Computed values

Within MACE-MPA-0 (machine-learned potential), Ta$_{4}$RhCu (Cmmm) (remark: without LO-TO splitting) is found to have a highest-frequency Γ mode without LO–TO splitting of 132 cm^-1.
Within LDA, SrMnSn (P4/nmm) is found to have a magnetization M of 0.0 μ_B/atom.
TiFe$_{2}$Co$_{2}$Au (Imm2) (+1% biaxial strain in the (001) plane) was studied in PBEsol (remark: doubtful), where its V/N equals 12 Å3/atom.
Within PBEsol, Cs$_{2}$SeCl$_{4}$Br$_{2}$ (I4/mmm) (+1.5% biaxial strain in the (001) plane) is found to have a static relative permittivity of 8.
Within rVV10, ZrMoTe4 (Pmmn) is found to have a ΔH$_{f}$ of -0.4 eV per atom.
Within SCAN+rVV10, CdZnSi$_{2}$Sb$_{4}$ (I$\bar{4}$) is found to have a ΔH$_{f}$ of 0.1 eV per atom.
Ti$_{2}$SiC (P4/mmm) (-1% uniaxial strain along [100]) was studied in PBEsol, where its minimum optical phonon frequency ω$_{min}$ at the Γ point (imaginary modes negative) equals 53.33 cm^-1.
Within HISS, FeIr$_{7}$ (Fm$\bar{3}$m) (remark: not the ground state) is found to have a computed band gap of 0.0 eV.